Computed values

amorphous indium zinc oxide with an atomic In:Zn ratio of 1:2, O atom (bonded to 1 In and 3 Zn; 2.44 Å from the defect) at interstitial H (charge +1; as a hydroxyl; nearest metals Zn at 2.3 Å, Zn at 2.5 Å, Zn at 2.5 Å, In at 2.6 Å and Zn at 2.7 Å)
functional: LAK on r²SCAN geometries
remark: such values missed their lab check; a learned potential made the glass
quadrupole coupling C_Q of ¹⁷O: 3.55 MHz

BAs (F-43m) at 6.25% Be occupancy of the B site (2.3×10²¹ Be atoms per cm³), non-SOC calculation, ordered array of neutral impurities, host at its undoped r2SCAN lattice constants
functional: HSE06 on r²SCAN geometries
remark: not checked against measurements
Fermi level below the valence band edge (undoped host with as many holes in rigid bands): 0.592 eV
density of states at the Fermi level (undoped host with as many holes in rigid bands): 6.4e+21 per eV per cm³

Si-C oxidation in SiF₃-CH₂SiH₃ (SiC or SiCO cluster model) by peroxyethanoic acid, aqueous, 3 additional explicit water molecules, 1 M etchant, stepwise oxidation
functional: LC-ωPBE-D3(BJ)/SMD//B3LYP-D4
remark: this method missed its lab check
Gibbs energy of the reactant complex relative to the separated reactants (25 °C): 24.5 kJ/mol
Gibbs energy of the first transition state relative to the separated reactants (2 Si-O bonds form and H transfer, 25 °C): 80.0 kJ/mol
Gibbs energy of the intermediate relative to the separated reactants (adduct, 25 °C): 42.7 kJ/mol
Gibbs energy of the second transition state relative to the separated reactants (C-O forms, Si-C breaks and O-O breaks, 25 °C): 147.3 kJ/mol
Gibbs energy of the product complex relative to the separated reactants (25 °C): -286.3 kJ/mol

TS1 structure for attack of HBr on AlCl₂(H₂O)-AsH₂ (a molecular model of AlAs) leading to Al–As cleavage in water, 3 further explicit waters, etchant at 1 mol/L, its parts already together, direct path with no adduct; at this point: H transfer
functional: ωB97M-V/SMD//B3LYP-D4
Al-As Wiberg bond order (bond to the leaving group): 0.75
intrinsic atomic orbital charge on the central Al: 1.04 e
intrinsic atomic orbital charge on the leaving As: -0.01 e

SiO₂ on strained Si₀.₇₅Ge₀.₂₅(001) lattice-matched in plane to Si, Ge atom (bonded to 3 Si at 2.42 to 2.71 Å and 1 Ge at 2.44 Å; 3.5 Å from the defect's centre; 6.5 Å into the Si0.75Ge0.25 from the other interface) at a Si vacancy (charge -2; 8.9 Å into the Si0.75Ge0.25 from the interface) in a stack
functional: PBEsol ΔSCF on HSE06 geometries
remark: atoms' shifts narrowly missed their lab check; one small model of the interface; the alloy is an ordered stand-in
core-level Ge 2p binding-energy shift (relative to the mean line inside the Si0.75Ge0.25 without the defect): -0.83 eV
initial-state part of the Ge 2p shift (relative to the mean line inside the Si0.75Ge0.25 without the defect): -0.75 eV
final-state (screening) part of the Ge 2p shift (relative to the mean line inside the Si0.75Ge0.25 without the defect): -0.08 eV

unsupported (100) thin film of fluorite-structured CeO₂ (Fm-3m) with 6 cation layers, 1 O removed per 29 Å² of each surface, with 2 Cl added in place of each
functional: r²SCAN+rVV10
remark: not checked against measurements
mean bond length in cation layer 1 (counted from the surface, mean of both faces): 2.369 Å
mean bond length in cation layer 2 (counted from the surface, mean of both faces): 2.347 Å
mean bond length in cation layer 3 (counted from the surface, mean of both faces): 2.349 Å

reaction MoO2I2(g) + 4 CH3OH(g) → Mo(s) + 4 HCHO(g) + 2 H2(g) + I2(g) + 2 H2O(g)
functional: rev-vdW-DF2
remark: this method missed its lab check, putting depositions too far uphill
electronic reaction energy: 5.25 eV
reaction free energy with each gas at 1 bar (200 °C): 2.10 eV
reaction free energy with each gas at 1 bar (300 °C): 1.60 eV
reaction free energy with each gas at 1 bar (400 °C): 1.09 eV

elementary step SiH₂I₂(ads) → SiHI₂(ads) + H(ads) on CH₂CHCH₂-precovered (2.9 nm⁻²) δ-Ni₂Si(100) with Ni termination, indexed in the b < a < c setting, supercell area of 1.05 nm²
functional: rev-vdW-DF2
remark: not checked against measurements; the layer rearranges into a higher form than its reference, and a lower one may exist; it may split as it lands
reaction energy (each species adsorbed separately): -0.48 eV

clean m-HfO₂(001), surface O atom (bonded to 2 Hf, and to Ti of the adsorbate; 0.3 Å below the adsorbate-free surface's top heavy atom) beside intact adsorbed TiCl4, θ = 0.95 nm⁻²
functional: PBEsol ΔSCF on r²SCAN+rVV10 geometries
remark: its lab check passed, but had no case like this; the surface is metastable, as it has a lower form; at best metastable, as a reacted form is lower
core-level O 1s binding energy (from the vacuum level of the adsorbate-free surface, calibrated to one measured line): 536.70 eV
core-level O 1s binding-energy shift (relative to the substrate's own line): 0.52 eV

cubic palladium (Pd) [Fm-3m, #225], bound vacancy–fluorine pair, vacancies in thermal equilibrium, HF and H₂ partial pressures of 1 bar each, neglecting compound formation
functional: RPBE on rescaled r²SCAN geometries
remark: not checked against measurements; run without spin, though r2SCAN would give the crystal moments
log10 of the solubility in F atoms per host atom (100 °C): -40.2
log10 of the solubility in F atoms per host atom (400 °C): -23.2
log10 of the solubility in F atoms per host atom (800 °C): -15.3

α-quartz silica [P3₂21, #154], nearest-neighbor S_O–Mg_Si pair, charge -1, spin 1/2, about C1 symmetry, nucleus: S with 1 Si at 2.08 Å and 1 Mg at 2.53 Å, part of the defect and with the most spin
functional: PBEsol on HSE06 geometries
remark: the isotropic part lacks core polarization
isotropic ³³S hyperfine coupling a: 25.9 MHz
axial ³³S hyperfine coupling b (A∥ = a + 2b): 68.1 MHz

a-InGaZnO (In:Ga:Zn = 1:4:1), In atom (bonded to 6 O; 3.89 Å from the defect) at interstitial H (charge -1; as H on metal; nearest metals In at 1.7 Å, Ga at 2.6 Å, In at 2.7 Å, Ga at 2.8 Å and Zn at 2.8 Å)
functional: HSE06 on r²SCAN geometries
remark: such values missed their lab check, which had only other elements; a learned potential made the glass; usually not the lowest form at this charge; the sign means little, as η is near 1
quadrupole coupling C_Q of ¹¹⁵In: 238 MHz

cubic trimolybdenum silicide (Mo₃Si) [Pm-3n, #223], Bᵢ, ground-state site, B source: B₂H₆, by-product: H₂
functional: RPBE on rescaled r²SCAN geometries
remark: not checked against measurements
solution energy (without zero-point energy): 3.29 eV
solution energy (with zero-point energy from r2SCAN): 2.98 eV

silicon (Si), nearest-neighbor Se_Si–Au_Si pair, charge +2, spin 1/2, about Cs symmetry, nucleus: Si with 4 Si at 2.35 to 2.36 Å, 3.74 Å from the atom with the most spin
functional: HSE
net spin on the atom (in its Voronoi cell): 0.022 electrons
net s spin on the atom (in its PAW sphere): 0.001 electrons
net p spin on the atom (in its PAW sphere): 0.010 electrons
net d spin on the atom (in its PAW sphere): 0.001 electrons

a-InGaZnO (In:Ga:Zn = 1:3:6), Ga atom (bonded to 4 O at 1.82 to 1.86 Å) (the lower in coupling of 2 such), sample 7, generated by quenching, no defect introduced
functional: r²SCAN
remark: such values missed their lab check; a learned potential made the glass
quadrupole coupling C_Q of ⁷¹Ga: 10.8 MHz
field-gradient asymmetry η: 0.67

interstitial O at the Σ5 (210)[001] symmetric tilt grain boundary in rock-salt TiN, solute coverage of one atom per 0.80 nm²
functional: GGA-PBEsol
remark: not checked against measurements
segregation energy from an interstitial site in bulk TiN (negative if bound) (most stable site): -5.21 eV

amorphous gallium zinc oxide with an atomic Ga:Zn ratio of 1:5, O atom (bonded to 4 Zn; 3.42 Å from the defect) at an O vacancy holding two H (charge 0; as two H on metals; the missing O was bonded to 1 Ga and 3 Zn; nearest metals Zn at 1.6 Å, Ga at 2.0 Å, Zn at 2.2 Å, Zn at 2.3 Å and Ga at 3.3 Å)
functional: LAK on r²SCAN geometries
remark: such values missed their lab check; a learned potential made the glass
quadrupole coupling C_Q of ¹⁷O: 1.65 MHz

bilayer of ZrSSe (S-Zr-Se from the bottom) on GaSe sliding from AbbA BcA to AbbA CaB stacking, registry given bottom first, anions in caps, strained to a shared lattice constant a
functional: r²SCAN+rVV10
remark: not checked against measurements
lattice constant: 3.742 Å
biaxial strain of the GaSe layer: -0.22 %
biaxial strain of the ZrSSe (S-Zr-Se from the bottom) layer: 0.25 %
magnitude of the electrostatic potential step across a lone ZrSSe layer on this lattice: 0.076 V
change in the electrostatic potential step (vacuum above minus below): 35.4 mV
switchable 2D polarization (half the magnitude of the change in the vertical dipole per area): 0.157 pC/m

the reaction HI* → H* + I* on Ru(0001) precovered with 1.9 (EtCp) per nm², 1.59 nm² cell
functional: r²SCAN+rVV10//rev-vdW-DF2
remark: the same calculation in rev-vdW-DF2 missed its lab check on clean surfaces' barriers; the clean surface's value is doubtful; the clean surface's cell may differ in width
energy of the transition state less that on the clean surface, both relative to the gas: 0.23 eV

gaseous PdMe2(PMe3), name: dimethyl(trimethylphosphine)palladium
functional: binary-encounter-Bethe (BEB) theory on Hartree-Fock orbitals with an ωB97M-V threshold
remark: not checked against measurements
peak total electron-impact ionization cross section: 24.3 Å²
electron energy at the peak of the ionization cross section: 74 eV

2-atom Ni cluster on the β-Si₃N₄(10-10) surface with NH₂ and NH groups at 4.5 and 4.5 per nm², respectively, unreacted with the surface
functional: GGA-PBEsol
remark: the same calculation in r2SCAN+rVV10 missed its lab check; may include a change of the surface itself; an atom lies within the surface; a lower flat form between the capping groups may have been missed; rests on an intact structure that is metastable against reacting with the surface
energy of the heaped or upright form less the flat-lying form: -0.24 eV

reaction cyclo[C(CH)CCCHCH]* → cyclo[CCCCHCH]* + CH* on Al-terminated D023-ZrAl3(110)
functional: RPBE//rev-vdW-DF2
remark: not checked against measurements
reaction energy (each species adsorbed separately): 0.61 eV

gaseous Sb(SiMe3)Cl2, name: dichloro(trimethylsilyl)antimony
functional: binary-encounter-Bethe (BEB) theory on Hartree-Fock orbitals with an ωB97M-V threshold
remark: not checked against measurements
electron energy at the peak of the ionization cross section: 67 eV

organosilicate glass (SiCOH) with one methyl group to each Si (modelled as Si22C22O33H66), reaction Si-O + CH3OH → Si-OCH3 + H-O of one molecule with one Si-O bond, at one 1.64 Å bond picked for a low transition state, with the attacked Si bonded to 3 O and 1 C, and the leaving O to 2 Si at an angle of 127° to the bond
functional: transition-state theory on r²SCAN+rVV10
remark: not checked against measurements; the glass is a bond-switching model; may be several orders of magnitude too high; no tunnelling or back reaction
log10 of the rate constant in s⁻¹ (once the molecule is beside the bond, 25 °C): -13.8
log10 of the rate per bond in s⁻¹ (in equilibrium with the gas at 1 bar, 25 °C): -13.8